AlB2-type tantalum diboride (P6/mmm, #191) | RPBE (remark: not checked against measurements) | ballistic conductance per area (across the (0001) plane): 1.29 ×10¹⁵ S/m² | ballistic conductance per area (across the (10-10) plane): 1.27 ×10¹⁵ S/m² | ballistic conductance per area (across the (11-20) plane): 1.28 ×10¹⁵ S/m² | ballistic conductance per area (across the (10-11) plane): 1.27 ×10¹⁵ S/m² | ballistic conductance per area (mean over all planes): 1.28 ×10¹⁵ S/m²
NH2 adsorbed on GaN(0001), with NH2 on three in four of the top Ga atoms and NH3 on the rest, molecularly adsorbed at 0.95 per nm² | r2SCAN+rVV10 (remark: the slab has an unscreened polarization field) | shortest hydrogen bond (N-H···N, from the surface's H to the acceptor): 2.19 Å | largest change in N-H bond length on adsorption: -0.001 Å
amorphous GaZnO_x (Ga/Zn = 1/1), Ga atom (with a share of the trapped electrons; neighbours O at 1.82, 1.88 and 1.91 Å; nearest metal Zn at 2.57 Å; 1.77 Å from the defect) at an O vacancy (charge 0; the missing O was bonded to 2 Ga and 2 Zn; nearest metals Zn at 1.7 Å, Ga at 1.8 Å, Ga at 1.8 Å, Zn at 2.6 Å and Zn at 3.1 Å) | HSE06 ΔSCF on r2SCAN geometries (remark: not checked against measurements; a learned potential made the glass) | core-level Ga 2p binding-energy shift (relative to its element's mean in the defect-free film): -0.48 eV
the reaction Ti(CH3C(CH2)CH3)F3* → TiF3* + CH3C(CH2)CH3* on Al-terminated Al3Ti(110) | rev-vdW-DF2 (remark: this method puts whole depositions too far uphill) | reaction energy (each species adsorbed separately): 0.45 eV
amorphous InZnO_x (In/Zn = 1/5), In atom (neighbours O at 2.05, 2.06, 2.10, 2.22 and 2.42 Å; nearest metal Zn at 2.92 Å; 4.22 Å from the defect) at interstitial H (charge 0; as H on metal; nearest metals Zn at 1.7 Å, Zn at 1.7 Å, Zn at 2.4 Å, Zn at 2.5 Å and Zn at 2.9 Å) | r2SCAN (remark: a learned potential made the glass; the structure isn't a minimum in HSE06; this method's Ga and In couplings were 30 to 70% too small in two measured radicals; the isotropic part lacks core polarization; this form is never the stable one in HSE06) | isotropic ¹¹⁵In hyperfine coupling: -30.3 MHz | principal ¹¹⁵In hyperfine value (smallest in size): -26.7 MHz | principal ¹¹⁵In hyperfine value (middle in size): -32.0 MHz | principal ¹¹⁵In hyperfine value (largest in size): -32.1 MHz
one added water molecule (whole or as two hydroxyls) in amorphous In-Ga oxide (In:Ga = 1:1), at a site beside a void where it rests at charge 0 as two hydroxyls, with O bonded to Ga at 1.86 Å, In at 2.14 Å, and O bonded to Ga at 2.01 Å, In at 2.41 Å, In at 2.60 Å, Fermi level at the conduction band minimum, against water vapour | HSE06 (remark: a learned potential made the glass; not checked against measurements, and a related check on crystals missed; without dispersion; one site in one model) | formation energy (charge 0): -0.40 eV
clean Co(0001) surface, tetrakis(dimethylamido)zirconium adsorbed, 0.84 nm² surface unit cell | transition-state theory on optB88-vdW//r2SCAN+rVV10 (remark: not checked against measurements; crowded by its periodic images) | Arrhenius activation energy of molecular desorption (250 °C): 2.51 eV | log10 of the rate constant of molecular desorption in s⁻¹ (150 °C): -6.9 | log10 of the rate constant of molecular desorption in s⁻¹ (250 °C): -1.2 | log10 of the rate constant of molecular desorption in s⁻¹ (350 °C): 2.7 | log10 of the rate constant of molecular desorption in s⁻¹ (450 °C): 5.4
thermally driven ALD of CoSi₂ on (111)-oriented, Si-terminated CoSi₂ with Co(MeNC(Me)NMe)2 pulsed first, SiHCl₃ second and H₂ third, doses: 10 Pa for 2 s then 100 Pa for 10 s then 100 Pa for 10 s, with 5 s purges, Me-amd: N,N'-dimethylacetamidinate | a mean-field microkinetic model on RPBE//rev-vdW-DF2 (worse than guessing on published processes) (remark: this model missed its lab check; growth from the precursor alone may be false; the precursor already loosens a ligand as it lands; the model has no sink for the precursor's carbon, so any that stays limits growth; saturation is unsure, as dense layers rebuild the surface; self-limited growth, off the film's composition) | net Co growth per cycle (300 °C): 1.6 atoms/nm² | net Si growth per cycle (300 °C): 0.00 atoms/nm² | net Co growth per cycle (400 °C): 1.6 atoms/nm² | net Si growth per cycle (400 °C): 0.00 atoms/nm²